First-principles data

Within RPBE ΔSCF on r²SCAN+rVV10 geometries, a C atom (bonded to 3 H and N; one of 2 alike) of intact adsorbed HNMe2 on bare Ir(111) (coverage 0.98 per nm²) (remark: its lab check passed, but had no case like this) is found to have a C 1s core-level binding energy relative to E$_{F}$ (calibrated against one experimental peak) of 285.40 eV.
A C atom (in C9H23HfN3; bonded to 3 H and C; one of 3 alike) of the adsorbed product of the step O-Hf(NEtMe)3* + H → O-Hf(NEtMe)2(NMeCHMe)* + H2 (earlier: Hf(NEtMe)4 binds at O-H and loses NEtMe as HNEtMe) on hydroxylated α-cristobalite SiO$_{2}$(101) (single silanols, 4.9 OH/nm²) (coverage 0.61 per nm²) was studied in r²SCAN ΔSCF on r²SCAN+rVV10 geometries (remark: its lab check passed, but had no case like this; the product may have lower forms), where its E$_{B}$(C 1s) (adsorbate-free surface E$_{vac}$ = 0, calibrated to one experimental line) equals 290.07 eV.
Within PBEsol ΔSCF on r²SCAN+rVV10 geometries, a C atom (in C12H27HfO3; bonded to 3 H and C; one of 9 alike) of the adsorbed product of the step O-H* + Hf(OtBu)4 → O-Hf(OtBu)3* + tBuOH on hydroxylated monoclinic HfO2(-111), with 2.3 terminal OH and 2.3 bridging OH per nm² (coverage 0.76 per nm²) (remark: its lab check passed, but had no case like this; the product may have lower forms) is found to have an E$_{B}$(C 1s) (adsorbate-free surface E$_{vac}$ = 0, calibrated to one experimental line) of 290.20 eV.
A C atom (bonded to 3 H and N; one of 8 alike) of intact adsorbed Zr(NMe2)4 on Si(100)-(2×1), with one OH and one H on each dimer, and every OH on the same side of the row (coverage 0.85 per nm²) was studied in r²SCAN ΔSCF on r²SCAN+rVV10 geometries (remark: its lab check passed, but had no case like this; at best metastable, as a reacted form is lower), where its E$_{B}$(C 1s) (adsorbate-free surface E$_{vac}$ = 0, calibrated to one experimental line) equals 289.58 eV.
A C atom (bonded to 3 H and Al; one of 2 alike) of intact adsorbed AlHMe2 on uncovered (111) face of copper (coverage 1.14 per nm²) was studied in PBEsol ΔSCF on r²SCAN+rVV10 geometries (remark: its lab check passed, but had no case like this), where its C 1s core-level binding energy relative to E$_{F}$ (calibrated against one experimental peak) equals 282.93 eV.
Within HSE06 ΔSCF on r²SCAN+rVV10 geometries, a C atom (in C2H5Zn; bonded to 2 H, C and Zn) of reacted ZnEt2 (split into C2H5Zn (on As) and C2H5 (on Ga)) on clean (110)-oriented GaAs surface (coverage 0.74 per nm²) (remark: its lab check passed, but had no case like this; other products may be lower) is found to have an E$_{B}$(C 1s) (adsorbate-free surface E$_{vac}$ = 0, calibrated to one experimental line) of 288.61 eV.
Within PBEsol ΔSCF on r²SCAN+rVV10 geometries, a C atom (bonded to 3 H and N; C-N 1.48 Å) of intact adsorbed (3-dimethylaminopropyl)dimethylindium on InGaZnO$_{4}$ (amorphous, bare surface) (coverage 0.86 per nm²) (remark: its lab check passed, but had no case like this; one small patch, and a learned potential made the glass; partly dissociated, with a bond stretched by over 18%; at best metastable, as a reacted form is lower) is found to have an E$_{B}$(C 1s) (adsorbate-free surface E$_{vac}$ = 0, calibrated to one experimental line) of 292.32 eV.
A C atom (bonded to 3 H and C; one of 5 alike) of gaseous pentaethoxoniobium (Nb(OEt)5) (isolated molecule) was studied in RPBE ΔSCF on r²SCAN+rVV10 geometries (remark: its lab check passed, but lacked some of these elements), where its binding energy E$_{b}$ of the carbon 1s level with respect to the vacuum level on a scale anchored to one measured peak equals 290.25 eV and its carbon 1s core-electron binding energy shift (ΔCEBE) from C bonded to 4 H in gaseous CH$_{4}$ equals -0.59 eV.
A C atom (bonded to H, 2 C and Ru, and to Rh of the surface) of intact adsorbed Ru(EtCp)2 on uncovered (111) face of rhodium (coverage 1.01 per nm²) was studied in r²SCAN ΔSCF on r²SCAN+rVV10 geometries (remark: its lab check passed, but had no case like this; partly dissociated, with a bond stretched by over 18%), where its C 1s core-level binding energy relative to E$_{F}$ (calibrated against one experimental peak) equals 284.43 eV.
A C atom (in C5H9N2, which has no bond to the surface; bonded to H and 2 N) of reacted 1,3-dimethylimidazol-2-ylidene (turned into C5H9N2 (with H from the slab, with no bond to the surface)) on TiN(111), with a full layer of O in the places of the next N, and H on one O in three (coverage 1.08 per nm²) was studied in r²SCAN ΔSCF on r²SCAN+rVV10 geometries (remark: its lab check passed, but had no case like this; an idealized termination; other products may be lower; a charge-transfer final state, so the main line may lie higher), where its C 1s core-level binding energy relative to E$_{F}$ (calibrated against one experimental peak) equals 286.98 eV.
Within HSE06 ΔSCF on r²SCAN+rVV10 geometries, a C atom (in C6H15O3Ti; bonded to 3 H and C; one of 4 alike) of the adsorbed product of the step O-Ti(OiPr)3* + H2O → O-Ti(OH)(OiPr)2* + iPrOH (earlier: Ti(OiPr)4 binds at O-H and loses OiPr as iPrOH) on TiO$_{2}$(001) (anatase, hydroxylated, terminal OH at 4.7 nm⁻²) (coverage 0.78 per nm²) (remark: its lab check passed, but had no case like this; the real surface's full reconstruction is left out; the product may have lower forms) is found to have an E$_{B}$(C 1s) (adsorbate-free surface E$_{vac}$ = 0, calibrated to one experimental line) of 289.99 eV.
A C atom (in C8H24N4Ta; bonded to 3 H and N; one of 8 alike) of the adsorbed product of the step Ta(NMe2)5 → Ta(NMe2)4* + NMe2* on bare Ru(0001) (coverage 0.99 per nm²) was studied in PBEsol ΔSCF on r²SCAN+rVV10 geometries (remark: its lab check passed, but had no case like this; the product may have lower forms), where its C 1s core-level binding energy relative to E$_{F}$ (calibrated against one experimental peak) equals 285.57 eV.
Within RPBE ΔSCF on r²SCAN+rVV10 geometries, a C atom (bonded to 3 H and Al; one of 2 alike) of intact adsorbed AlMe2Cl on uncovered (110) face of molybdenum (coverage 0.89 per nm²) (remark: its lab check passed, but had no case like this; at best metastable, as a reacted form is lower) is found to have a C 1s core-level binding energy relative to E$_{F}$ (calibrated against one experimental peak) of 283.52 eV.
Within r²SCAN ΔSCF on r²SCAN+rVV10 geometries, a C atom (bonded to 2 H, C and Ga; C-C 1.52 Å, C-Ga 2.10 Å; one of 2 alike) of intact adsorbed GaEt3 on bare NiAl(110) (coverage 1.08 per nm²) (remark: its lab check passed, but had no case like this; at best metastable, as a reacted form is lower) is found to have a C 1s core-level binding energy relative to E$_{F}$ (calibrated against one experimental peak) of 283.29 eV.
A C atom (bonded to 3 H and Al; one of 2 alike) of intact adsorbed AlHMe2 on am-Al$_{2}$O$_{3}$ with a surface OH concentration of 7.2 per nm² (coverage 0.90 per nm²) was studied in HSE06 ΔSCF on r²SCAN+rVV10 geometries (remark: its lab check passed, but had no case like this; one small patch, and a learned potential made the glass; the surface is metastable, as it has a lower form; a bond of the surface opens), where its E$_{B}$(C 1s) (adsorbate-free surface E$_{vac}$ = 0, calibrated to one experimental line) equals 288.25 eV.
A C atom (bonded to 3 H and N; one of 4 alike) of intact adsorbed SiMe2(NMe2)2 on bare, unpassivated ($\bar{1}$11) surface of the monoclinic polymorph of ZrO$_{2}$ (coverage 0.75 per nm²) was studied in r²SCAN ΔSCF on r²SCAN+rVV10 geometries (remark: its lab check passed, but had no case like this), where its E$_{B}$(C 1s) (adsorbate-free surface E$_{vac}$ = 0, calibrated to one experimental line) equals 290.99 eV.